With r2SCAN, for the best-conducting or the mean polarisation, we obtain for Lu₄SiSe₃ [I4/mmm] (remark: above a zero of ε1 at 1.52 eV that is too damped to count) an energy of the lowest plasmon for the best-conducting or the mean polarisation of 16.74 eV.

Calculations on Mn₂CdCl₆ [P3̄1m] with r2SCAN+U+rVV10 (remark: the magnetic order is undecided) yield a largest atomic moment of 4.51 μB, a magnetisation of 0.00 T and a lead of parallel spins over the best other order of 0.0 meV per magnetic atom.

With r2SCAN+rVV10, we obtain for InSbTe₃ [P2₁/m] (temperature: 300) a share of the heat-carrying phonons' scattering that is by four-phonon collisions at 300 K by the Boltzmann equation in r2SCAN of 6.6 %, a free path beyond which half of the heat is carried at 300 K by the Boltzmann equation in r2SCAN of 30.8 nm and a rise in the lattice thermal conductivity in r2SCAN with dispersion forces at 300 K with one isotope of each element of 0.2 %.

With r2SCAN+rVV10, we obtain for InBiS₂ [Pmc2₁] a shear modulus of 16 GPa and a Young's modulus of 42 GPa.

Calculations on Ca(VO)2(PO4)2 [Fdd2] with Boltzmann equation in r2SCAN+U yield a share of the lattice thermal conductivity that is tunnelling between modes at 600 K by the Boltzmann equation in r2SCAN+U of 39.05 % and a mean width of the phonons, as a share of their frequency, at 600 K by the Boltzmann equation in r2SCAN+U of 4.80 %.

With r2SCAN, of the electrons alone, at long wavelengths, we obtain for Cd2Si2As3P [C2] a birefringence of 0.034 and a refractive index of 3.300.

Calculations on InCa₂PN₄ [Pmn2₁] with TASK yield a calculated excess of the least direct gap over the band gap in TASK of 0.00 eV.

Calculations on the (1 0 2) stannite-type HgCu₂GeS₄ surface with r²SCAN yield a surface energy of 0.47 J/m2.